Simulation summary

We ran DFT-PBEsol on AgAl₃Bi₂Se₂ (silver aluminum bismuth selenide) (P-4m2) (at 1 GPa) and found that its cell volume per atom is 27 Å³/atom.